1. beta-Si3N4 (P63/m), Er on Si's site, charge -1: PBEsol (partly with r²SCAN force constants) + T-matrix (remark: not checked against measurements; the defect's scattering is probably a little low; a charged defect's resonance can depend on the cell's size; this method makes the pure crystal's conductivity far too high) lowest resonant phonon-scattering frequency (sharp or broad, from the scattering phase shifts) 2.2 THz
2. α-cristobalite SiO2(101) with 4.9 F per nm², ligand transfer F* + SiHCl(CH3)2 → H* + SiFCl(CH3)2, which hands H to a top Si atom (originally bonded to 3 O and 1 F), 1.63 nm² cell: ωB97M-V//r²SCAN+rVV10 (remark: not checked against measurements) adsorption energy before reaction (negative if bound) -0.41 eV, reaction energy (from the separated reactants to the separated products) -0.03 eV, reaction energy (from the separated reactants to the adsorbed products, before desorption) -0.47 eV, desorption energy of the gaseous product 0.44 eV
3. Ti₂CN (I4₁/amd, no. 141), vacancy-mediated Sc diffusion, ordered-alloy cell, substitutional defect at Ti as a complex with a Ti monovacancy: DFT (r2SCAN) (remark: not checked against measurements) solute-vacancy binding energy (positive if they attract) 0.00 eV
4. gaseous BHEt2, name: diethylborane: G0W0@ωB97X-D3(BJ)//ωB97X-D3(BJ) (remark: not checked against measurements) binding energy of occupied level 9 (counted from the highest, with levels of like energy grouped) 20.3 eV, binding energy of occupied level 10 (counted from the highest, with levels of like energy grouped) 20.8 eV, binding energy of occupied level 11 (counted from the highest, with levels of like energy grouped) 24.1 eV